Simulation summary

* rhombohedral Al5N3As2 (R3m): PET-OMAD-S (machine-learned potential) (remark: without LO-TO splitting) highest zone-center phonon 765 cm⁻¹
* monoclinic Hf3Zr2N4 (C2/m): MACE-MPA-0 (machine-learned potential) (remark: without LO-TO splitting) highest zone-center phonon 488 cm⁻¹